Calculated properties

Q: What does LAK give for Mo<sub>6</sub>B<sub>2</sub>Ge in No. 149 (remark: doubtful: it includes the strain energy of another functional's geometry)?
A: The formation energy referenced to the P-31m phases of Mo<sub>2</sub>Ge and Mo<sub>2</sub>B is 168.4 meV per atom.

Task: estimate the LAK result for Mo6BGe2 in P-31m (remark: doubtful: it includes the strain energy of another functional's geometry).
Answer: formation energy referenced to the P-31m phases of Mo<sub>2</sub>Ge and Mo<sub>2</sub>B 31.55 meV per atom